First-principles data

boron-doped wurtzite Al₀.₇₅Sc₀.₂₅N (8.33% of cation sites), (0001) film, -2% biaxial strain, one Al₃₂Sc₁₂B₄N₄₈ SQS; DFT (PBEsol) (remark: not checked against measurements); c-axis longitudinal acoustic velocity with piezoelectric stiffening 9.40 km/s
NH₃* → NH₂* + H* on Ir(111) at a MeCp precoverage of 1.9 nm⁻², 1.61 nm² of surface per periodic cell; harmonic transition-state theory on optB88-vdW//rev-vdW-DF2 (remark: the same calculation in rev-vdW-DF2 missed its lab check on clean surfaces' barriers; any barrier to entering the layer is left out); base-10 logarithm of the reaction probability per incident gas molecule at 300 °C, if not blocked by the layer -4.0
W-doped polar orthorhombic (Pca2_1) Hf₀.₅Zr₀.₅O₂ with W on 12.5% of the cation sites and compensating vacancies on 6.25% of the cation sites, zero stress, one Zr₁₄Hf₁₂W₄O₆₄ special quasirandom structure (SQS); DFT-LDA (remark: not checked against measurements; uncertain, as one strain is very soft); B_H 101 GPa; Hill-averaged shear modulus 44 GPa
RhBi₃ (space group Pnma, no. 62), geometry optimized at the r²SCAN level, axis convention b < a < c; r2SCAN with spin–orbit coupling + Boltzmann transport with a constant mean free path (remark: not checked against measurements; without dispersion, so weakly bound layers or chains may lie too far apart); transverse ordinary magnetoresistance Δρ/ρ_0 (three-axis mean, B × mean free path = 100 T·nm) 2.6 %; transverse ordinary magnetoresistance Δρ/ρ_0 (three-axis mean, B × mean free path = 1000 T·nm) 79 %; orbital Δρ_∥/ρ_0 averaged over three axes at Bℓ = 100 T·nm 0.74 %; orbital Δρ_∥/ρ_0 averaged over three axes at Bℓ = 1000 T·nm 15 %
gaseous Ti(OEt)⁻, triplet, anion of: ethoxotitanium; ωB97M-V//ωB97X-D3(BJ) (remark: the singlet is spin-contaminated, so the true gap is probably about twice this); triplet-to-singlet electronic energy change 0.40 eV
amorphous InGaZnO₄ generated with a cooling rate of 270 K/ps, In atom (bonded to 5 O; 3.87 Å from the defect) at an O vacancy holding two H (charge 0; as two H on metals; the missing O was bonded to 2 In, 1 Ga and 1 Zn; nearest metals Ga at 1.8 Å, In at 2.2 Å, In at 2.3 Å, Zn at 2.3 Å and In at 3.6 Å); HSE06 on r2SCAN geometries (remark: such values missed their lab check, which had only other elements; a learned potential made the glass); ¹¹⁵In C_Q -257 MHz
amorphous indium zinc oxide (1:3 In:Zn) with one O replaced by F, fourfold oxygen site, bonds before substitution 1.95, 1.99 and 2.04 Å to Zn and 2.08 Å to In, ε_F at the CBM, ½F₂ and ½O₂ as references; hybrid DFT (HSE06) (remark: a learned potential made the glass; not checked against measurements; one site in one model; may include the glass's own relaxation; the ion has left its site, so it's more like an interstitial near a neutral vacancy); energy required to form the defect in charge state -1 0.35 eV
TiSi (space group Pnma), H trapped at a vacancy of Si, H next to 3 Ti, including the vacancy's formation, H taken from H2 gas, removed Si referred to the pure element; r2SCAN+rVV10 on rescaled r2SCAN geometries (remark: not checked against measurements); E_sol (no ZPE) 1.94 eV; energy of dissolution (r2SCAN ZPVE included) 1.99 eV
Cu interstitial in a-Al₃O₃N, q = +1, cell-to-cell mean; RPA on r2SCAN's orbitals (remark: not checked against measurements; a learned potential made the glass; from 1 of 2 cells); ΔE_m relative to r2SCAN for migration 10 Å from the lowest site 0.01 eV
reaction of HF with the zirconium silicate model compound Zr(OH)₃-OSi(OH)₃ to break the Zr–O bond under aqueous conditions, with 3 extra explicit water molecules and 1 M etchant, route where the new group first attaches to the metal; ωB97M-V/C-PCM//B3LYP-D4 (remark: this method missed its lab check; the metal has fewer neighbors than in many solids, so may react far more easily than its film; the metal may hold too few waters; ωB97M-V's barriers on metals are below measured ones; forms with a further bridge, which can be much lower, were left out); Gibbs energy of activation at 25 °C taken as the largest increase from the reactants or any preceding minimum 74.9 kJ/mol; common logarithm of the transition-state theory (TST) rate per bond per second in 1 molar etchant at 25 °C -0.3
0.25 ML O(hcp)/Ru(0001)-(2×2), O atom (bonded to C, and to Ru of the surface; one of 2 alike) of intact adsorbed CoCp(CO)2, areal coverage of 0.99 per square nanometer; r2SCAN ΔSCF on r2SCAN+rVV10 geometries (remark: not checked against measurements); core-level O 1s binding-energy shift (relative to O bonded to C in gaseous CoCp(CO)2, after adding the adsorbate-free surface's work function) -2.82 eV; initial-state part of the O 1s shift (relative to O bonded to C in gaseous CoCp(CO)2, after adding the adsorbate-free surface's work function) 0.31 eV; final-state (screening) part of the O 1s shift (relative to O bonded to C in gaseous CoCp(CO)2, after adding the adsorbate-free surface's work function) -3.13 eV
amorphous In-Ga-Zn oxide (In:Ga:Zn = 2:1:3), O atom (bonded to 2 In and 2 Zn; 3.06 Å from the defect) at interstitial H (charge -1; as a hydroxyl; nearest metals Zn at 2.4 Å, Zn at 2.5 Å, In at 2.6 Å, In at 2.6 Å and In at 2.7 Å); HSE06 on r2SCAN geometries (remark: such values missed their lab check; a learned potential made the glass; metals trap two of the electrons, and in HSE06 such forms are almost never as stable as charge +1; includes a lasting rearrangement of the glass); ¹⁷O quadrupole coupling constant (C_Q) -0.86 MHz
m-hafnia, S-on-O substitution, charge +3, spin 1/2, on the O site with 3 Hf at a mean 2.08 Å, about C1 symmetry, nucleus: Hf with 6 O at 2.01 to 2.29 Å and 1 S at 2.49 Å, 2.49 Å from the atom with the most spin; hybrid DFT (HSE06) (remark: this charge is never the stable one; the isotropic part lacks core polarization); isotropic hyperfine coupling constant of ¹⁷⁷Hf -9.06 MHz; dipolar ¹⁷⁷Hf hyperfine coupling constant T (A∥ = a_iso + 2T) -0.91 MHz
amorphous InGaZnO_x (In/Ga/Zn molar ratio 1/4/1), In atom (bonded to 6 O; 2.67 Å from the defect) at interstitial H (charge +1; as a hydroxyl; nearest metals In at 2.5 Å, In at 2.7 Å, Ga at 3.0 Å, In at 3.2 Å and In at 3.3 Å); DFT (r2SCAN) (remark: not checked against measurements; a learned potential made the glass; without the cell's charged background, about 0.2 eV higher per unit of positive charge; with the core hole its sign may differ); In 1s XPS binding energy shift (initial-state approximation) referenced to the mean of all In sites in the defect-free film -0.06 eV; initial-state In 1s core-level binding energy shift relative to the same atom in the defect-free structure 0.23 eV
molybdenum (space group Im3̄m, no. 229), migration of a substitutional Ru impurity atom into a neighboring V_Mo, 2.73 Å hop along (0.5, 0.5, 0.5) in fractional coordinates; DFT (r2SCAN) (remark: not checked against measurements); migration barrier 1.14 eV
the reaction SiFI2* → SiI2* + F* on Si-terminated CoSi2(111); harmonic transition-state theory on optB88-vdW//rev-vdW-DF2 (remark: the same calculation in rev-vdW-DF2 missed its lab check on barriers); log10 of the rate constant of the forward reaction in s⁻¹ at 200 °C 7.5; log10 of the rate constant of the forward reaction in s⁻¹ at 300 °C 8.4; log10 of the rate constant of the forward reaction in s⁻¹ at 400 °C 9.0; log10 of the reverse reaction rate per site in s⁻¹ at unit coverages and 300 °C 9.8
dissociative electron capture by gaseous BH(AsH₃) to form atomic hydrogen and B(AsH₃)⁻ (a loose cluster of fragments); ωB97M-V//ωB97X-D3(BJ) (remark: not checked against measurements; a ground state's spin is unsure; a species has a lower, rearranged form; the neutral has a lower form); 0 K thermochemical threshold energy 2.67 eV
TiNi₂Cu (space group Pmmn, no. 59), (100) surface on top, current in-plane and orthogonal to [001], single-crystal, purely diffuse surfaces, a the shorter of the a and b axes; r2SCAN + a Boltzmann size-effect model (remark: not checked against measurements; its bulk resistivity comes from a calculation that missed its lab check); ρ(295 K) of a square wire, w = h = 5 nm 34.8 μΩ cm; ρ(295 K) of a square wire, w = h = 10 nm 23.4 μΩ cm; ρ(295 K) of a square wire, w = h = 20 nm 17.7 μΩ cm
reaction of the silicon oxynitride model cluster Si(NH₂)₂(OH)-OSiH₃ with H₃PO₄ in water to break the Si–O bond, microsolvated by 3 extra waters, 1 mol/L etchant, associative route, not the most favorable path found; r2SCAN-D4/SMD//B3LYP-D4 (remark: this method missed its lab check); Gibbs energy of activation at 25 °C taken as the largest increase from the reactants or any preceding minimum 80.4 kJ/mol
α-quartz SiO2 (space group P3221), Au on Si's site, charge -2, spin 1/2, about C1 symmetry, nucleus: O with 1 Si at 1.55 Å and 1 Au at 2.38 Å, 2.38 Å from the atom with the most spin; r2SCAN on HSE06 geometries (remark: in a test radical the isotropic part was over 25% off the all-electron value); isotropic ¹⁷O hyperfine constant A_iso -33.0 MHz; ¹⁷O dipolar hyperfine coupling T (A∥ = a_iso + 2T) -11.5 MHz
diamond cubic silicon, C–As defect pair (Cᵢ–As_{Si}), charge -1, Cs symmetry, local vibrational mode: the highest of 2; DFT (r2SCAN); vibrational frequency in the harmonic approximation 968 1/cm; harmonic vibrational frequency (64-site supercell, single k-point) 981 1/cm; harmonic frequency with ¹³C substituted for ¹²C at the defect C atom 936 1/cm
amorphous In-Ga oxide (In:Ga = 1:1), Ga atom (bonded to 4 O; 3.23 Å from the defect) at interstitial H (charge -1; as a hydroxyl; nearest metals Ga at 2.4 Å, Ga at 2.4 Å, Ga at 2.6 Å, In at 2.9 Å and In at 3.1 Å); HSE06 on r2SCAN geometries (remark: such values missed their lab check; a learned potential made the glass; it may ionize in a larger cell; metals trap two of the electrons, and in HSE06 such forms are almost never as stable as charge +1; includes a lasting rearrangement of the glass); ⁷¹Ga NMR quadrupolar coupling parameter C_Q 42.8 MHz
one iridium atom on free-standing graphene with a double vacancy whose 4 edge atoms are replaced by nitrogen; rev-vdW-DF2 on r2SCAN+rVV10 geometries (remark: the same calculation in r2SCAN+rVV10 missed its lab check); E_b at the lowest-energy site, relative to the free atom (positive = bound) 8.70 eV; most favourable site energy, adatom on the perfect sheet taken as zero -7.19 eV
Sc-doped polar orthorhombic Hf₀.₅Zr₀.₅O₂ (Pca2₁) with Sc on 6.25% of cation sites and charge-compensating vacancies on 1.56% of O sites, (111) film, +3% biaxial strain, one Hf₁₅Zr₁₅Sc₂O₆₃ SQS; r2SCAN+rVV10; average transverse effective charge Z*_T of Sc 3.92 e; average transverse effective charge Z*_T of Hf 5.21 e; average transverse effective charge Z*_T of Zr 5.30 e; average transverse effective charge Z*_T of O -2.63 e